Calculated properties

PBEsol on r2SCAN geometries gives aluminum-site niobium (Nb_Al) in platinum dialuminide (Fm3̄m) (remark: not checked against measurements) a solution energy of Nb relative to bulk Nb and bulk Al of 1.51 eV.

PBEsol on r2SCAN geometries predicts that amorphous W₅₀Si₂₀N₃₀ with one added Li atom (optimized from starting points in the largest free-volume pockets, avg. over sites) (remark: not checked against measurements; a learned potential made the glass) has an incorporation energy with respect to bulk Li of -0.61 eV.